## aminated monoclinic HfO2(001), with 3.8 bridging NH2 and 3.8 bridging OH per nm², MoO2Cl2 adsorbed on a full inhibitor layer of aniline (bound by aniline + NH2* → C6H6N* + NH3; 3.8 per nm²), 1.06 nm² cell, gas at 10 Pa
transition-state theory on r2SCAN+rVV10 results
remark: not checked against measurements; the slab has a lower form; with estimated vibrations
base-10 logarithm of the equilibrium fractional coverage of the intact adsorbate at 400 °C, without reactions: -8.8

## bare (100) face of TiN, reaction C7H5O2* → C7H5O* + O* at a full inhibitor layer of benzoic acid (bound by PhCOOH → C7H5O2* + ½ H2; 5.6 per nm²), 1.78 nm² supercell
r2SCAN+rVV10 results
Bader charge of the reacting Ti atom at the transition state: 1.96 e
Bader charge of the reacting O atom at the transition state: -0.92 e
Bader charge of the reacting C atom at the transition state: 0.66 e

## methylated amorphous SiO2 (a model of SiOCH), with 2.8 Si-CH3 and 1.4 OH per nm², carrying the product of O-H* + Mo(cht)(CO)3 → O-Mo(CO)3(cht·H)*, reaction Mo(CO)3(cht·H)* + H2 → MoH(CO)3(cht·H)* + H* (with that H on an atom that held the fragment), 1.45 nm² supercell
optB88-vdW//r2SCAN+rVV10 results
remark: not checked against measurements; a product has no bond to the surface, and might desorb; one patch of a glass that a learned potential made; other bonds change too; the precursor's own reaction is doubtful; the slab may have a lower form
energy of the adsorbed products relative to the separated reactants: 0.29 eV

## bare W(110), inhibitor layer of (tert-butyl)(dimethylamino)dimethylsilane (bound by SiMe2(tBu)(NMe2) → SiC8H20N* + ½ H2), 1.48 nm² cell
r2SCAN+rVV10 results
remark: this method missed its lab check on layers' densities and losses; its electronic state is in doubt
number of molecules per unit area at saturation (until sites run out or further molecules gain over 0.9 eV less than the first): 2.0 molecules per nm²

## bare ruthenium(0001), bis(ethylcyclopentadienyl)ruthenium adsorbed on a full inhibitor layer of butyltrihydroxysilane (bound by Si(nBu)(OH)3 → SiC4H11O3* + ½ H2; 5.1 per nm²), 1.57 nm² supercell
transition-state theory on r2SCAN+rVV10 results
remark: not checked against measurements; with estimated vibrations
Arrhenius activation energy Ea,des for desorption of the intact molecule, T = 250 °C: 0.58 eV
log10 of the pre-exponential factor for molecular desorption in s⁻¹ at 250 °C: 18.2
base-10 logarithm of the rate constant for desorption of the intact molecule in s⁻¹ at 150 °C: 11.3
base-10 logarithm of the rate constant for desorption of the intact molecule in s⁻¹ at 250 °C: 12.6